DFT results

Within LC-ωPBE-D3(BJ)/SMD//B3LYP-D4, the Hf–O cleavage reaction Hf(OSiH3)2(OH)–OSiH3 + HF + H3O⁺ in water (hafnium silicate cluster model) (reactants plus 3 explicit H2O, preformed etchant complex conc. 1 M, incoming group attaches to the metal first) (remark: this method missed its lab check; the change with temperature is unreliable; the metal has fewer neighbors than in many solids, so may react far more easily than its film; the metal may hold too few waters; ωB97M-V's barriers on metals are below measured ones; forms with a further bridge, which can be much lower, were left out) is found to have a log10 of the pseudo-first-order Eyring rate constant per bond in s⁻¹ at 80 °C and 1 mol/L preassociated etchant of 7.6.